## gaseous Si(NMe2)2(NEtMe), name: bis(dimethylamido)(ethylmethylamido)silicon
G0W0@ωB97X-D3(BJ)//ωB97X-D3(BJ) results
remark: not checked against measurements
binding energy of occupied level 25 (counted from the highest, with levels of like energy grouped): 22.7 eV
binding energy of occupied level 26 (counted from the highest, with levels of like energy grouped): 23.8 eV
binding energy of occupied level 27 (counted from the highest, with levels of like energy grouped): 27.4 eV
binding energy of occupied level 28 (counted from the highest, with levels of like energy grouped): 27.9 eV

## gaseous NiMe2(cod), name: (1,5-cyclooctadiene)dimethylnickel
G0W0@ωB97X-D3(BJ)//ωB97X-D3(BJ) results
remark: not checked against measurements
binding energy of occupied level 25 (counted from the highest, with levels of like energy grouped): 20.8 eV
binding energy of occupied level 26 (counted from the highest, with levels of like energy grouped): 22.0 eV
binding energy of occupied level 27 (counted from the highest, with levels of like energy grouped): 22.7 eV
binding energy of occupied level 28 (counted from the highest, with levels of like energy grouped): 24.9 eV
binding energy of occupied level 29 (counted from the highest, with levels of like energy grouped): 26.5 eV